cubic Sc₂Hf₂O₇ (Fd3̄m) was studied in PBEsol, where its bulk modulus equals 178 GPa. tetragonal Mg₂YAg₃ (P4/mmm) was studied in PET-MAD-S 1.6 (machine-learned potential), where its bulk modulus equals 62 GPa. tetragonal Ga₇NAs₆ (I4̄m2) was studied in PET-OMAD-S (machine-learned potential), where its bulk modulus equals 73 GPa. TiHf2NbC2 (Pm) was studied in PBEsol, where its bulk modulus equals 163 GPa. tetragonal Ti₆AlSn (P4/mmm) was studied in PBEsol, where its bulk modulus equals 121 GPa. cubic BaSrCoNiO₆ (F4̄3m) was studied in PBEsol, where its bulk modulus equals 162 GPa. rhombohedral HfSi₅C₆ (R3) was studied in GFN1-xTB (tight binding), where its bulk modulus equals 179 GPa. tetragonal La₃Ga₂ (I4/mmm) was studied in PBEsol, where its bulk modulus equals 40 GPa. tetragonal CsKTl₂Pb₂ (P4mm) was studied in HISS, where its bulk modulus equals 14 GPa. tetragonal VPd₂Cu (P4/mmm) was studied in vdW-DF3-opt1, where its bulk modulus equals 196 GPa. tetragonal Li₂CaTiO₄ (I4̄2m) was studied in LDA+U, where its bulk modulus equals 100 GPa. Within PBEsol, monoclinic CsRbYInO₄ (P2/m) is found to have a bulk modulus of 89 GPa. orthorhombic WMo₂Pt (Ama2) was studied in PBEsol, where its bulk modulus equals 301 GPa. Within PBEsol, trigonal Be₈Se₇O (P3m1) is found to have a bulk modulus of 87 GPa. rhombohedral HgHfO₃ (R3̄c) was studied in SevenNet-l3i5 (machine-learned potential), where its bulk modulus equals 174 GPa. Within LDA, monoclinic RbAsS₂ (Cc) is found to have a bulk modulus of 17 GPa. Within PET-OMat-S (machine-learned potential), NbTi5C6 (P-3m1) is found to have a bulk modulus of 252 GPa. Within r²SCAN+rVV10, trigonal Zr₃S₂Te₄ (P3m1) is found to have a bulk modulus of 30 GPa. Within SevenNet-0+D3(BJ) (machine-learned potential), monoclinic In₂AlGaSbAs₃ (Cm) is found to have a bulk modulus of 54 GPa. Within SevenNet-0 (machine-learned potential), orthorhombic CaZnGa₂ (Cmcm) is found to have a bulk modulus of 50 GPa. Within PET-OMAD-S+D3(BJ) (machine-learned potential), LiCuInAlTeS3 (P1) is found to have a bulk modulus of 57 GPa. monoclinic Zr₆AlGa₂N₃ (C2/m) was studied in SevenNet-0 (machine-learned potential), where its bulk modulus equals 134 GPa. tetragonal LaRhAsF (P4/nmm) was studied in PBEsol, where its bulk modulus equals 123 GPa. Within PBEsol, cubic ZrPdCuSn (F4̄3m) is found to have a bulk modulus of 148 GPa.